With PBEsol on HSE06 geometries, we obtain for the hydrogen-vacancy pair (H_i–V_Al) in α-aluminium oxide in #167 (charge -1, spin 1/2, about C1 symmetry, nucleus: Al with 6 O at 1.75 to 2.08 Å, 1.94 Å from the atom with the most spin) a ²⁷Al CQ of -4.79 MHz and a Voronoi spin population of the atom of -0.004 electrons.

Calculations on an arsenic dopant on a nitrogen site (AsN) in aluminium nitride (charge +1, spin 1/2, about C3v symmetry, nucleus: Al with 4 N at 1.88 to 1.90 Å, 3.61 Å from the atom with the most spin, mean of 6 alike) with HSE06 yield a ²⁷Al CQ of -1.96 MHz, a quadrupolar asymmetry parameter ηQ of 0.66 and a Voronoi spin population of the atom of -0.001 electrons.